Calculations on Ba4AsCl5 in Immm with optB86b-vdW (remark: doubtful: it includes the strain energy of another functional's geometry) yield an energy of formation of -2.38 eV per atom.